Simulation summary

We ran r²SCAN on V2O2(CN2) (P-3m1, No. 164) and found that its field gradient Vzz (O) is -1.51 ×10²¹ V/m², its field gradient's asymmetry (O) is 0.00, its quadrupole coupling size (O) is 0.936 MHz, its highest NQR line (O) is 0.281 MHz, its field gradient Vzz (N) is 1.72 ×10²¹ V/m² and its field gradient's asymmetry (N) is 0.00.